Computed values

According to scalar-relativistic ωB97M-V, a neutral Si atom interacting with a neutral Cr atom in vacuum (zero of energy at infinitely separated atoms, lowest electronic state obtained) (remark: not checked against measurements) has an energy relative to the separated atoms at R = 1.6 Å of 3.358 eV, an energy relative to the separated atoms at R = 1.8 Å of 0.513 eV and an energy relative to the separated atoms at R = 2 Å of -0.706 eV. At the r2SCAN+rVV10 level, a C atom (bonded to H, N and C; one of 2 alike) of intact adsorbed pyridine on clean AlN(10-10) surface (adsorption density 1.08 nm⁻²) shows a C–H bond length of 1.09 Å, a C–N bond length of 1.35 Å, a C–C bond length of 1.38 Å and a vertical position with respect to the top non-H surface atom prior to adsorption of 2.6 Å. According to r2SCAN-D4//ωB97X-D3(BJ), the gas-phase dissociative ionization e⁻ + PdCp(OH) → Pd(OH)⁺ + Cp + 2 e⁻ (remark: not checked against measurements; a ground state's spin is unsure) has a 0 K thermochemical threshold energy of 11.32 eV. According to PBE0-D3(BJ)//ωB97X-D3(BJ), the gas-phase dissociation SiHMe(OEt)2 → SiH(OEt)2 + CH3 (remark: not checked against measurements) has a BDE(0 K) of 3.89 eV.